Computed values

Compound  Symmetry  System  Theory  Remark  Result
SnSi7  R3m  neutral Sn vacancy, 32-atom cell  DFT-PBE  doubtful: the moment doesn't fit the electron count, so bands are partly filled on this k-mesh  calculated E_LUMO − E_HOMO 0.000 eV
GeSSe  -  sheet  DFT-PBE  -  calculated E_LUMO − E_HOMO 0.139 eV; calculated maximum gap around the Fermi energy 0.201 eV
willemite-II Si₃N₄  -  substitutional aluminum on the silicon site, 1 in 12  PBE0  -  calculated E_LUMO − E_HOMO 0.000 eV; cell spin magnetic moment 1 μ_B; maximum local spin moment 0.077 μ_B
galena (PbS)  Fm3̄m  neutral sulfur on the lead site, 32-atom cell  DFT-PBEsol  doubtful: the moment doesn't fit the electron count, so bands are partly filled on this k-mesh  calculated E_LUMO − E_HOMO 0.000 eV
CuCrHfSe4  P2/m  neutral Se interstitial, 28-atom cell  DFT-PBE  doubtful: the moment doesn't fit the electron count, so bands are partly filled on this k-mesh  calculated E_LUMO − E_HOMO 0.000 eV
chalcopyrite CuInSe₂  -  substitutional lead on the indium site, 1 in 8  DFT-PBE  -  calculated E_LUMO − E_HOMO 0.000 eV
In₂GaAsSb₂  Pm  neutral vacant indium site (site 2 of 4), 24-atom cell  DFT-PBEsol  -  calculated E_LUMO − E_HOMO 0.000 eV
CdHgSTe  P3m1  substitutional vanadium on the cadmium site, under +0.8% of biaxial strain in the (0001) plane (on the ordered crystal's own axes), 11.1% V  DFT-HSE06  -  calculated E_LUMO − E_HOMO 0.000 eV; cell spin magnetic moment 3 μ_B; maximum local spin moment 2.011 μ_B
ordered Hf₀.₇₅Zr₀.₂₅O₂  P1  substitutional nitrogen on the oxygen site (site 8 of 8), 1 in 16  HSEsol  -  calculated E_LUMO − E_HOMO 2.645 eV; cell spin magnetic moment 1 μ_B; maximum local spin moment 0.650 μ_B
Ge2Si  Pmn21  neutral Ge vacancy (next to 4 Si), 24-atom cell  DFT (LDA)  -  calculated E_LUMO − E_HOMO 0.000 eV
GeSi₂  C2/m  neutral vacant germanium site, under -3% of biaxial strain in the (001) plane ({311} on the underlying cubic axes), 36-atom cell  DFT (LDA)  -  calculated E_LUMO − E_HOMO 0.000 eV
ordered Ge₀.₆₂₅Si₀.₃₇₅  P3m1  -  GFN1-xTB (tight binding)  -  calculated E_LUMO − E_HOMO 0.057 eV